DFT results

formula & case & theory & remark & result \\
\hline
bare tetragonal SrTiO3(001), SrO-ended & ordered monolayer of the amine C12H27N (R-NH2 → RNH2*, R = dodecyl), 3.3 molecules/nm², 1 per cell & rev-vdW-DF2 & - & number of gauche bonds in the tails 0 per cell; mean number of bonds to the surface 2 per molecule; mean bond length from the molecule's N to the surface's Sr 2.99 Å \\
pristine (110) facet of Ta & ordered monolayer of the thiol C18H38S (R-SH → RS* + ½ H2, R = octadecyl), 5.21 molecules/nm², 2 per cell & rev-vdW-DF2 & - & number of gauche bonds in the tails 0 per cell; mean number of bonds to the surface 3.5 per molecule; mean bond length from the molecule's S to the surface's Ta 2.52 Å \\
uncoated hexagonal La2O3 (0001) & ordered monolayer of the thiol C12H26S (R-SH → RS* + H*, R = dodecyl, H* on a surface anion), 3.74 molecules/nm², 2 per cell & rev-vdW-DF2 & includes a rearrangement of the surface & number of gauche bonds in the tails 0 per cell; mean number of bonds to the surface 3 per molecule; mean bond length from the molecule's S to the surface's La 3.10 Å \\
pristine (111) facet of Ir & ordered monolayer of the carboxylic acid C7H5F9O2 (R-COOH → RCOO* + ½ H2, R = 1H,1H,2H,2H-perfluorohexyl), 2.24 molecules/nm², 1 per cell & rev-vdW-DF2 & - & number of gauche bonds in the tails 0 per cell; mean number of bonds to the surface 2 per molecule; mean bond length from the molecule's O to the surface's Ir 2.10 Å \\